First-principles data

We ran r²SCAN on the Σ13(510)[001] symmetric tilt GB in fcc Al and found that its minimum Al-Al internuclear distance is 2.60 angstrom.